{"formula": "gas-phase reaction Ru3F15 → 3 RuF5", "xc": "r2SCAN-D4//PBE0-D3(BJ)", "remark": "not checked against measurements; a ground state's spin is unsure", "298 K dissociation enthalpy [kJ/mol]": 327.5}
{"formula": "Cl2 on a Ge(100)-(2×1) slab whose dimer atoms each carry one H", "case": "intact molecule, surface coverage 0.78 nm^-2", "xc": "r2SCAN+rVV10", "remark": "at best metastable, as a reacted form is lower in r2SCAN+rVV10", "total Bader charge summed over the adsorbate atoms, net of nuclear charge [e]": -0.19, "ΔE_vac on adsorption [eV]": 0.33}
{"formula": "Ru", "sg": "P6_3/mmc", "case": "uniaxial strain ε_zz, z ⊥ (10-10), ε_xx = ε_yy = ε_xy = 0", "xc": "r2SCAN", "remark": "past the first instability in r2SCAN", "tensile Cauchy stress σ at a strain of 15% [GPa]": 47.6, "tensile Cauchy stress σ at a strain of 18% [GPa]": 49.3, "tensile Cauchy stress σ at a strain of 19.4% [GPa]": 49.4, "tensile Cauchy stress σ at a strain of 21% [GPa]": 49.2, "tensile Cauchy stress σ at a strain of 24% [GPa]": 47.8}
{"formula": "SiClCH3* on Si-terminated TiSi(210) (cell axes b < c < a)", "xc": "rev-vdW-DF2", "shortest bond from adsorbate Si to surface Si [Å]": 2.45, "d_min(Si–Ti), adsorbate Si to surface Ti [Å]": 2.47, "d_min(Cl–Ti), adsorbate Cl to surface Ti [Å]": 2.51, "C–H bond distance in the adsorbate [Å]": 1.10, "C–Si bond distance in the adsorbate [Å]": 1.89, "Si–Cl bond distance in the adsorbate [Å]": 2.28}
{"formula": "amorphous In-Ga-Zn oxide (In:Ga:Zn = 10:1:1)", "case": "O atom (bonded to 3 In; 3.52 Å from the defect) at an O vacancy holding one H (charge -1; as H on metal; the missing O was bonded to 4 In; nearest metals In at 1.7 Å, In at 1.9 Å, In at 2.2 Å, In at 3.1 Å and In at 3.7 Å)", "xc": "r2SCAN", "remark": "not checked against measurements; a learned potential made the glass; it may ionize in a larger cell; metals trap two of the electrons, and in HSE06 such forms are almost never as stable as charge +1; without the cell's charged background, about 0.2 eV higher per unit of positive charge; with the core hole its sign may differ", "ΔE_B(O 1s, initial state) with respect to the pristine-film O average [eV]": -0.29, "O 1s binding energy shift in the initial-state approximation, relative to the same atom without the defect [eV]": -0.28}
{"formula": "elementary step CF2C(O)CC(CF3)O* + * → CC(CF3)O* + CF2CO* on Rh(211)", "xc": "RPBE//rev-vdW-DF2", "activation energy (E_a) relative to the adsorbed reactant state [eV]": 1.06}
{"formula": "W", "sg": "Im-3m", "case": "coherent twin boundary on (112), under 3% tensile strain along the plane's normal, counting the work against that constant stress", "xc": "LDA on r2SCAN geometries", "remark": "not checked against measurements", "planar fault energy [mJ/m²]": 592}
{"formula": "clean Cu(111) surface", "case": "pentanenitrile adsorbed, A = 0.88 nm² per cell", "xc": "transition-state theory on rev-vdW-DF2//r2SCAN+rVV10", "remark": "this method missed its lab check on desorption", "Arrhenius parameter E_a of molecular desorption at 250 °C [eV]": 0.62, "log10[k_des,mol (s⁻¹)] at 150 °C": 9.7, "log10[k_des,mol (s⁻¹)] at 250 °C": 11.1, "log10[k_des,mol (s⁻¹)] at 350 °C": 12.1, "log10[k_des,mol (s⁻¹)] at 450 °C": 12.7}
{"formula": "gas-phase reaction ReCl(CO)5 → ReCl(CO)4 + CO", "xc": "ωB97M-V//PBE0-D3(BJ)", "remark": "not checked against measurements", "bond dissociation enthalpy, ΔH_298 [kJ/mol]": 120.6, "Gibbs free energy change of the reaction at 298 K and 1 bar [kJ/mol]": 73, "Gibbs free energy change of the reaction at 500 K and 1 bar [kJ/mol]": 40, "Gibbs free energy change of the reaction at 700 K and 1 bar [kJ/mol]": 7}
{"formula": "Be dopant on the Al sublattice at the (10-10)-plane 180° domain wall in wurtzite AlN", "case": "zigzag inversion domain boundary (IDB*), charge state q = -1, one defect per 93 Å² of wall, planar wall motion", "xc": "PBEsol on r2SCAN+rVV10 geometries", "remark": "not checked against measurements; uncorrected for its images' field, which can attract the wall", "E_b (wall step through the defect, easier direction) [eV]": 2.574, "harder-direction activation barrier for a domain-wall step across the defect [eV]": 2.747, "largest overall uphill energy for the domain wall to get past the defect, easier of the two directions [eV]": 3.011, "overall migration barrier of the domain wall past the defect in the harder direction [eV]": 3.011}
{"formula": "GaAs", "case": "H atom occupying an As lattice site, off-centre H configuration, q = +2, n_def = 1 × 10^20 cm^-3, phonon–electron scattering omitted", "xc": "PBEsol (partly with r2SCAN force constants) + T-matrix and Boltzmann transport", "remark": "the same calculation in r2SCAN missed its lab check on dopants that give free carriers; the defect's scattering is probably a little low; rough, as an atom is too loosely held to be harmonic", "300 K lattice thermal conductivity with phonon MFPs boundary-limited to 20 nm [W/(m K)]": 3.88, "300 K lattice thermal conductivity with phonon MFPs boundary-limited to 100 nm [W/(m K)]": 5.76, "300 K lattice thermal conductivity with phonon MFPs boundary-limited to 1000 nm [W/(m K)]": 7.49}
{"formula": "gas-phase reaction Si(CH3)3(NHSi(CH3)3) + cyclo[CH2SiH2CH2SiH2] → Si(CH3)3(CH2SiH2CH2SiH2NHSi(CH3)3)", "case": "second reactant: a molecular model of a carbosilane ring of two Si; surface modeled: a low-k organosilicate", "xc": "transition-state theory with Eckart tunneling on PBE0-D3(BJ)//ωB97X-D3(BJ)", "remark": "not checked against measurements", "log₁₀ of the second-order rate constant (cm³ molecule⁻¹ s⁻¹) in the infinite-pressure limit at 100 °C": -39.2, "log₁₀ of the second-order rate constant (cm³ molecule⁻¹ s⁻¹) in the infinite-pressure limit at 200 °C": -34.5, "log₁₀ of the second-order rate constant (cm³ molecule⁻¹ s⁻¹) in the infinite-pressure limit at 300 °C": -31.4, "log₁₀ of the second-order rate constant (cm³ molecule⁻¹ s⁻¹) in the infinite-pressure limit at 400 °C": -29.2}
{"formula": "gas-phase reaction [GaCl2(NH2)]2 → 2 GaCl2(NH2)", "xc": "CCSD(T)//PBE0-D3(BJ)", "remark": "not checked against measurements", "heat of dissociation at 298 K [kJ/mol]": 233.2}
{"formula": "elementary step MoO(CH2CHCH2)* → MoO* + CH2CHCH2* on Mo(110) at an O precoverage of 10.7 nm⁻²", "case": "in-plane cell area 1.12 nm²", "xc": "RPBE//rev-vdW-DF2", "remark": "this method puts whole depositions too far uphill; the layer rearranges into a higher form than its reference, and a lower one may exist; an adsorbed state may be short-lived; the layer has a lower arrangement that the search missed", "ΔE of reaction with adsorbates at infinite separation [eV]": 0.81}
{"formula": "gas-phase reaction TaF5(OMe2) → TaF5 + Me2O", "xc": "PBE0-D3(BJ)", "length of the Ta-O bond to the dissociating ligand before dissociation [Å]": 2.236, "total Wiberg-Mayer bond order to the leaving ligand": 0.31, "relaxed force constant of the bond that breaks [N/m]": 104, "QTAIM charge of the leaving ligand in the reactant [e]": 0.10, "electronic dissociation energy to unrelaxed fragments [kJ/mol]": 146}
{"formula": "In-Ga-Zn oxide (amorphous, 4:2:3 metal atomic ratio)", "case": "Ga atom (bonded to 4 O; to 5 O without the defect; 2.27 Å from the defect) at an O vacancy (charge +2; the missing O was bonded to 2 In and 2 Ga; nearest metals Ga at 2.3 Å, In at 2.3 Å, Ga at 2.6 Å, In at 2.6 Å and In at 3.4 Å)", "xc": "HSE06 on r2SCAN geometries", "remark": "such values missed their lab check; a learned potential made the glass; the sign means little, as η is near 1", "nuclear quadrupole coupling constant C_Q of ⁷¹Ga [MHz]": 10.1}
{"formula": "α-cristobalite SiO2(101) with 4.9 single silanols per nm²", "case": "etch step (*O)3Si(CF3) + H2O(g) → (*O)2Si(CF3)(OH) + *OH (H2O breaking the Si-O back bond), 1.63 nm² cell", "xc": "r2SCAN+rVV10", "Si-O distance at the transition state (a bond that the reaction forms) [Å]": 1.76, "O-H distance at the transition state (a bond that the reaction forms) [Å]": 1.25, "scissile O–H bond length in the transition structure [Å]": 1.19, "scissile Si–O bond length in the transition structure [Å]": 1.98, "lower limit of the transition-state imaginary vibrational frequency [1/cm]": 926}
{"formula": "the reaction N2H4* + F* → NH2NH* + HF* on Ir(111)", "xc": "optB88-vdW//rev-vdW-DF2", "remark": "the same calculation in rev-vdW-DF2 missed its lab check; a lower minimum lies just before the saddle; the top lies below the separated reactants or products", "reaction barrier referenced to the separately adsorbed reactants [eV]": -0.02}
{"formula": "In-Ga-Zn oxide (amorphous, 1:2:1 metal atomic ratio)", "case": "O atom (bonded to 1 In and 2 Ga; 2.04 Å from the defect) at interstitial H (charge +1; as a hydroxyl; nearest metals Ga at 2.5 Å, In at 2.7 Å, Zn at 2.7 Å, In at 2.9 Å and Ga at 2.9 Å)", "xc": "r2SCAN", "remark": "not checked against measurements; a learned potential made the glass; without the cell's charged background, about 0.2 eV higher per unit of positive charge; with the core hole its sign may differ", "ΔE_B(O 1s, initial state) with respect to the pristine-film O average [eV]": -0.26, "O 1s binding energy shift in the initial-state approximation, relative to the same atom without the defect [eV]": 0.17}
{"formula": "Y-doped rutile TiO2 with 2 Y replacing Ti and 1 O vacancy per 8 formula units", "case": "pseudomorphic (101) film on IrO2, lowest-energy arrangement identified, space group P1, parent rutile axes, single-domain constant-strain response at 0 K", "xc": "r2SCAN+rVV10 with PBEsol's Born charges and ε∞", "remark": "this method missed its lab check; the rutile cell is partly reconstructed; the cell is polar, so this may be a frozen ferroelectric's response; r2SCAN+rVV10 missed a lab check of how strain shifts anatase's soft mode; undoped rutile TiO2 comes out much too soft", "through-thickness polarization induced by a 1 MV/cm field (polarity with the stronger response) [μC/cm2]": 4.01, "dielectric energy storage density under 1 MV/cm perpendicular to the film for the softer field sign [J/cm³]": 2.00}
{"formula": "4H-SiC", "case": "Si vacancy paired with a Ti atom occupying a Si lattice site, 4H polytype, charge -3, spin 1/2, on the hexagonal site of Si and the quasi-cubic site of Si, about C1 symmetry, nucleus: Ti with 4 C at 1.85 to 2.19 Å, part of the defect, 4.32 Å from the atom with the most spin", "xc": "r2SCAN on HSE06 geometries", "N↑ − N↓ in the atom's Voronoi cell [electrons]": 0.005}
{"formula": "orthorhombic Pca2₁ Hf0.5Zr0.5O2", "case": "(111) thin film, in-plane biaxial strain +2%, one Hf16Zr16O64 quasirandom supercell, homogeneous ferroelectric switching along the polar/spacer layer-exchange path", "xc": "r2SCAN+rVV10", "remark": "not checked against measurements; another path to the same state is lower", "transition-state energy for polarization switching, relative to the initial polar state [meV per formula unit]": 71.7}
{"formula": "a-InGaZnO4 obtained at a quenching rate of 270 K ps⁻¹", "case": "Ga atom (neighbours O at 1.92, 1.93, 2.01, 2.15 and 2.33 Å; H at 1.67 Å; nearest metal Ga at 2.83 Å; 1.67 Å from the defect) at an O vacancy holding one H (charge +1; as H on metal; the missing O was bonded to 1 In, 1 Ga and 2 Zn; nearest metals Ga at 1.9 Å, In at 2.2 Å, Zn at 2.3 Å, Zn at 2.5 Å and Zn at 3.6 Å)", "xc": "LAK on r2SCAN geometries", "remark": "such values missed their lab check; a learned potential made the glass; includes a lasting rearrangement of the glass", "nuclear quadrupole coupling constant C_Q of ⁷¹Ga [MHz]": -18.6, "electric field gradient asymmetry parameter": 0.33}
{"formula": "gas-phase reaction SiH3OCH(CH2N(CH3)2)(CH3) → Hdmap + SiH2", "case": "Hdmap: 1-dimethylamino-2-propanol", "xc": "transition-state theory on ωB97M(2)//PBE0-D3(BJ) with Lindemann falloff", "remark": "the same calculation in ωB97M-V missed its lab check on main-group rates; the saddle lies below the separated products", "log10(k/s⁻¹) at 300 °C and 100 Pa N2": -11.4}